Computed values

RPBE + transition-state theory with r2SCAN vibrations predicts that CoSi in P213 (stoichiometric crystal) (remark: the same calculation in r2SCAN missed its lab check on diffusion in compounds; a lower path may exist) has an Arrhenius activation energy of the Co net-transport diffusion coefficient (not the tracer one) at 300 °C of 3.57 eV, a base-10 logarithm of the net-transport diffusion coefficient of cobalt, as distinct from its tracer value, in cm²/s at 100 °C of -48.9, a base-10 logarithm of the net-transport diffusion coefficient of cobalt, as distinct from its tracer value, in cm²/s at 300 °C of -32.2 and a base-10 logarithm of the net-transport diffusion coefficient of cobalt, as distinct from its tracer value, in cm²/s at 400 °C of -27.5.